LDA predicts that a neutral P monovacancy in ordered InP$_{0.5}$As$_{0.5}$ in P$\bar{4}$m2, No. 115 (32-atom cell) has a mean outward shift of the defect site's first shell of neighbours of -0.284 Å and a largest shift of a host atom of 0.305 Å.
RPBE gives hexagonal vanadium disilicide(0001) (4.2 Å film) (remark: doubtful: it includes the strain energy of another functional's geometry) a surface energy of 2.0 J/m2.